Simulation summary

Compound & Symmetry & Theory & ρ [g/cc] & Cohesive energy of the solid [eV atom⁻¹] \\
\hline
KSnF5 & Cmcm & DFT (PBE) & 3.15 & 4.00 \\